DFT results

* BiCu3O4 [Pm-3n]: r²SCAN+U magnitude of the spin contribution to the copper magnetic moment in the presence of SOC 0.43 Bohr magnetons, magnitude of the spin contribution to the oxygen magnetic moment in the presence of SOC 0.20 Bohr magnetons, total spin magnetization with SOC 2.00 μB per formula unit
* Fe₇Co₄Ga [P1̄]: r2SCAN plasma frequency 5.38 eV, root-mean-square Fermi velocity 5.47 ×10⁵ m/s, figure of merit ρ_0λ 11.8 ×10⁻¹⁶ Ω m², plasma frequency along the direction where it is lowest 5.23 eV, maximum plasma energy ħω_p 5.60 eV, electrical resistivity times electron mean free path (ρ·λ) for transport along the best axis 10.9 ×10⁻¹⁶ Ω m²
* BiO₂ [R3m]: r2SCAN formation energy -0.98 eV per atom
* Ti₃TaMn₈ [P3m1]: r2SCAN C11 232 GPa, C12 15.8 GPa, C13 22.7 GPa, C33 247 GPa, C44 94.3 GPa, C14 -0.3 GPa